Within PBE+D3(BJ), W4S5Se3 (Pm) (Pm order with 35% unlike pairs) is found to have a cell volume per atom of 18.3 Å3/atom.